| Compound | System | Method | Remark | NQCC C_Q for ¹⁷O [MHz] | Quadrupole asymmetry parameter η |
|---|---|---|---|---|---|
| amorphous InGaZnO4 with a low mass density of 5.24 g cm⁻³ | O atom (bonded to 2 In and 1 Ga; to 1 In, 1 Ga and 1 Zn without the defect; 3.19 Å from the defect) at an O vacancy (charge +2; the missing O was bonded to 2 In and 2 Zn; nearest metals In at 2.0 Å, Zn at 2.2 Å, Zn at 2.3 Å, Ga at 3.4 Å and Ga at 3.8 Å) | r²SCAN | such values missed their lab check; a learned potential made the glass; includes a lasting rearrangement of the glass | 4.34 | 0.47 |